Compound  Symmetry  Functional  Result
SnAuScCa  F-43m, #216  r2SCAN meta-GGA  bare conduction-electron plasma energy E_p 4.10 eV; lowest plasmon frequency 12.03 eV; solar absorptivity of the opaque material 45 %; T_vis of a 10 nm film 28 %; ⟨ε_2^inter⟩ (800–2500 nm) 26
YIr3B2  P6/mmm  r2SCAN meta-GGA  bare conduction-electron plasma energy E_p 4.40 eV; minimum unscreened plasma energy over polarizations 3.33 eV; lowest plasmon frequency 10.52 eV; solar absorptivity of the opaque material 44 %; T_vis of a 10 nm film 22 %; hyperbolic bandwidth 0.00 eV
CuRh3Zr8  P4/mmm, #123  r2SCAN meta-GGA  bare conduction-electron plasma energy E_p 3.41 eV; minimum unscreened plasma energy over polarizations 2.20 eV; lowest plasmon frequency 13.08 eV; Q_LSP (−ε′/ε″) at 633 nm 0.02; solar absorptivity of the opaque material 39 %; T_vis of a 10 nm film 18 %
Pt6Ba2BSb  R-3m, #166  r2SCAN meta-GGA  bare conduction-electron plasma energy E_p 2.17 eV; minimum unscreened plasma energy over polarizations 1.86 eV; lowest plasmon frequency 12.01 eV; Q_LSP (−ε′/ε″) at 633 nm 0.11; solar absorptivity of the opaque material 42 %; T_vis of a 10 nm film 28 %
In2Mg6La  P4/mmm, #123  r2SCAN meta-GGA  bare conduction-electron plasma energy E_p 4.60 eV; lowest plasmon frequency 11.32 eV; Q_LSP (−ε′/ε″) at 633 nm 0.71; solar absorptivity of the opaque material 28 %; T_vis of a 10 nm film 18 %; hyperbolic bandwidth 0.00 eV
Au4Ag2Pd3  C2/m, #12  r2SCAN meta-GGA  bare conduction-electron plasma energy E_p 5.78 eV; minimum unscreened plasma energy over polarizations 5.38 eV; Q_LSP (−ε′/ε″) at 633 nm 0.44; solar absorptivity of the opaque material 35 %; T_vis of a 10 nm film 31 %; hyperbolic bandwidth 0.00 eV
Pd2MgLa3  P4/mmm, #123  r2SCAN meta-GGA  bare conduction-electron plasma energy E_p 3.95 eV; minimum unscreened plasma energy over polarizations 3.71 eV; lowest plasmon frequency 10.55 eV; Q_LSP (−ε′/ε″) at 633 nm 0.02; solar absorptivity of the opaque material 42 %; T_vis of a 10 nm film 29 %
Cu2Pd8Sc  C2/m, #12  r2SCAN meta-GGA  bare conduction-electron plasma energy E_p 3.72 eV; minimum unscreened plasma energy over polarizations 3.13 eV; lowest plasmon frequency 8.30 eV; Q_LSP (−ε′/ε″) at 633 nm 0.32; solar absorptivity of the opaque material 36 %; T_vis of a 10 nm film 21 %
TiMoC2  R3m  r2SCAN meta-GGA  bare conduction-electron plasma energy E_p 1.31 eV; minimum unscreened plasma energy over polarizations 0.72 eV; lowest plasmon frequency 14.23 eV; solar absorptivity of the opaque material 48 %; T_vis of a 10 nm film 16 %; hyperbolic bandwidth 0.00 eV
Sn2Zn2Sc  Cmcm, #63  r2SCAN meta-GGA  bare conduction-electron plasma energy E_p 4.69 eV; minimum unscreened plasma energy over polarizations 3.60 eV; lowest plasmon frequency 13.81 eV; Q_LSP (−ε′/ε″) at 633 nm 0.07; solar absorptivity of the opaque material 33 %; T_vis of a 10 nm film 13 %
IrNi6Ca3B2  R-3m, #166  r2SCAN meta-GGA  bare conduction-electron plasma energy E_p 2.90 eV; minimum unscreened plasma energy over polarizations 2.58 eV; lowest plasmon frequency 9.56 eV; Q_LSP (−ε′/ε″) at 633 nm 0.35; solar absorptivity of the opaque material 41 %; T_vis of a 10 nm film 30 %
Ni2HfSi3  I4/mmm, #139  r2SCAN meta-GGA  bare conduction-electron plasma energy E_p 3.78 eV; minimum unscreened plasma energy over polarizations 2.39 eV; lowest plasmon frequency 19.95 eV; solar absorptivity of the opaque material 47 %; T_vis of a 10 nm film 21 %; hyperbolic bandwidth 0.00 eV
In9Pt2Ba3  Immm, #71  r2SCAN meta-GGA  bare conduction-electron plasma energy E_p 3.04 eV; minimum unscreened plasma energy over polarizations 2.38 eV; lowest plasmon frequency 10.82 eV; Q_LSP (−ε′/ε″) at 633 nm 0.16; solar absorptivity of the opaque material 40 %; T_vis of a 10 nm film 24 %
Bi2AuCa  I4/mmm, #139  r2SCAN+rVV10  bare conduction-electron plasma energy E_p 4.74 eV; minimum unscreened plasma energy over polarizations 4.00 eV; lowest plasmon frequency 12.46 eV; Q_LSP (−ε′/ε″) at 633 nm 0.36; solar absorptivity of the opaque material 31 %; T_vis of a 10 nm film 25 %
Ga2Pd4NiMg  P4/mmm, #123  r2SCAN meta-GGA  bare conduction-electron plasma energy E_p 3.62 eV; minimum unscreened plasma energy over polarizations 3.44 eV; lowest plasmon frequency 15.20 eV; Q_LSP (−ε′/ε″) at 633 nm 0.69; solar absorptivity of the opaque material 35 %; T_vis of a 10 nm film 27 %
AuNiTa6  Pm-3, #200  r2SCAN meta-GGA  bare conduction-electron plasma energy E_p 3.92 eV; lowest plasmon frequency 20.38 eV; Q_LSP (−ε′/ε″) at 633 nm 0.02; solar absorptivity of the opaque material 34 %; T_vis of a 10 nm film 12 %; ⟨ε_2^inter⟩ (800–2500 nm) 59
In2Pt3Pd3  Pmmm, #47  r2SCAN meta-GGA  bare conduction-electron plasma energy E_p 4.84 eV; minimum unscreened plasma energy over polarizations 4.37 eV; Q_LSP (−ε′/ε″) at 633 nm 0.31; solar absorptivity of the opaque material 36 %; T_vis of a 10 nm film 18 %; hyperbolic bandwidth 0.00 eV
Bi3AuPd4Ba2  P-4m2, #115  r2SCAN+rVV10  bare conduction-electron plasma energy E_p 3.88 eV; minimum unscreened plasma energy over polarizations 2.55 eV; lowest plasmon frequency 10.75 eV; Q_LSP (−ε′/ε″) at 633 nm 0.19; solar absorptivity of the opaque material 46 %; T_vis of a 10 nm film 42 %
Ga2MgLa3  P-3m1, #164  r2SCAN meta-GGA  bare conduction-electron plasma energy E_p 2.23 eV; minimum unscreened plasma energy over polarizations 2.02 eV; lowest plasmon frequency 11.88 eV; Q_LSP (−ε′/ε″) at 633 nm 0.07; solar absorptivity of the opaque material 40 %; T_vis of a 10 nm film 18 %
Pd8GeBi2  Immm, #71  r2SCAN meta-GGA  bare conduction-electron plasma energy E_p 4.52 eV; minimum unscreened plasma energy over polarizations 3.58 eV; lowest plasmon frequency 12.40 eV; Q_LSP (−ε′/ε″) at 633 nm 0.33; solar absorptivity of the opaque material 39 %; T_vis of a 10 nm film 30 %
CoHoGe2  Cmcm, #63  r2SCAN meta-GGA  bare conduction-electron plasma energy E_p 4.73 eV; minimum unscreened plasma energy over polarizations 2.77 eV; lowest plasmon frequency 16.84 eV; solar absorptivity of the opaque material 47 %; T_vis of a 10 nm film 37 %; hyperbolic bandwidth 0.00 eV
Ga5In  P4/mmm, #123  r2SCAN meta-GGA  bare conduction-electron plasma energy E_p 11.15 eV; minimum unscreened plasma energy over polarizations 10.25 eV; lowest plasmon frequency 13.06 eV; Q_LSP (−ε′/ε″) at 633 nm 3.3; solar absorptivity of the opaque material 7 %; T_vis of a 10 nm film 9 %
AlMn6Si  P4/mmm, #123  r2SCAN meta-GGA  bare conduction-electron plasma energy E_p 3.49 eV; lowest plasmon frequency 17.99 eV; solar absorptivity of the opaque material 44 %; T_vis of a 10 nm film 23 %; ⟨ε_2^inter⟩ (800–2500 nm) 34
Mg2Pd4Ag3  C2/m  r2SCAN meta-GGA  bare conduction-electron plasma energy E_p 5.89 eV; minimum unscreened plasma energy over polarizations 5.20 eV; Q_LSP (−ε′/ε″) at 633 nm 0.55; solar absorptivity of the opaque material 33 %; T_vis of a 10 nm film 33 %; hyperbolic bandwidth 0.00 eV
AlPt6Ge  P4/mmm, #123  r2SCAN meta-GGA  bare conduction-electron plasma energy E_p 3.05 eV; minimum unscreened plasma energy over polarizations 2.99 eV; lowest plasmon frequency 21.44 eV; solar absorptivity of the opaque material 42 %; T_vis of a 10 nm film 11 %; hyperbolic bandwidth 0.00 eV
Ga2Ni6Mg3  Im-3m, #229  r2SCAN meta-GGA  bare conduction-electron plasma energy E_p 3.78 eV; lowest plasmon frequency 14.67 eV; Q_LSP (−ε′/ε″) at 633 nm 0.41; solar absorptivity of the opaque material 36 %; T_vis of a 10 nm film 25 %; ⟨ε_2^inter⟩ (800–2500 nm) 43
RhTiGe  Pnma, #62  r2SCAN meta-GGA  bare conduction-electron plasma energy E_p 2.84 eV; minimum unscreened plasma energy over polarizations 2.37 eV; lowest plasmon frequency 19.57 eV; solar absorptivity of the opaque material 44 %; T_vis of a 10 nm film 19 %; hyperbolic bandwidth 0.00 eV
Nb5TaC4  C2/m, #12  r2SCAN meta-GGA  bare conduction-electron plasma energy E_p 3.25 eV; minimum unscreened plasma energy over polarizations 2.42 eV; lowest plasmon frequency 22.76 eV; solar absorptivity of the opaque material 45 %; T_vis of a 10 nm film 22 %; hyperbolic bandwidth 0.00 eV
Rh4Ni2Hf2B  I4/mmm, #139  r2SCAN meta-GGA  bare conduction-electron plasma energy E_p 3.14 eV; minimum unscreened plasma energy over polarizations 2.67 eV; lowest plasmon frequency 22.46 eV; solar absorptivity of the opaque material 46 %; T_vis of a 10 nm film 16 %; hyperbolic bandwidth 0.00 eV
Cu2Sr3Si3  Cmcm, #63  r2SCAN meta-GGA  bare conduction-electron plasma energy E_p 2.55 eV; minimum unscreened plasma energy over polarizations 1.29 eV; lowest plasmon frequency 12.54 eV; solar absorptivity of the opaque material 53 %; T_vis of a 10 nm film 35 %; hyperbolic bandwidth 0.38 eV
La8P3OTe4  R-3m, #166  r2SCAN+rVV10  bare conduction-electron plasma energy E_p 2.43 eV; minimum unscreened plasma energy over polarizations 1.60 eV; lowest plasmon frequency 1.62 eV; spectral width of the transmission window above the plasmon 0.00 eV; solar absorptivity of the opaque material 63 %; T_vis of a 10 nm film 65 %
AlBaGeF  P4/nmm, #129  r2SCAN meta-GGA  bare conduction-electron plasma energy E_p 1.50 eV; minimum unscreened plasma energy over polarizations 0.08 eV; lowest plasmon frequency 0.50 eV; spectral width of the transmission window above the plasmon 0.06 eV; solar absorptivity of the opaque material 68 %; T_vis of a 10 nm film 54 %